DFT results

[r²SCAN+rVV10] t-phase Hf0.5Zr0.5O2 (P42/nmc) with 6.25% Na (cation-site basis) and 4.69% compensating O vacancies (O-site basis), no applied stress, one SQS realization with cell contents Hf15Zr15Na2O61 (remark: the tetragonal cell is distorted, and is tetragonal only on average): CN_eff(Na) = 5.9, average bond length l_av of Na = 2.372 Å, CN_eff(Hf) = 6.5, average bond length l_av of Hf = 2.125 Å, CN_eff(Zr) = 6.8, average bond length l_av of Zr = 2.154 Å